Calculated properties

Ag5Cl5F2 in C2/m; DFT-r2SCAN (remark: metallic, and in good metals electrons carry most of the heat); B/G: 3.59; longitudinal elastic wave velocity (vl): 2.91 km s⁻¹; shear wave velocity: 1.31 km s⁻¹; average speed of sound: 1.48 km s⁻¹; TD: 161 K; κph,min: 0.41 W m-1 K-1
FeNi9Pt2 in P4/mmm; DFT-r2SCAN (remark: metallic, and in good metals electrons carry most of the heat); B/G: 2.27; longitudinal elastic wave velocity (vl): 5.47 km s⁻¹; shear wave velocity: 2.89 km s⁻¹; average speed of sound: 3.23 km s⁻¹; TD: 425 K; κph,min: 1.2 W m-1 K-1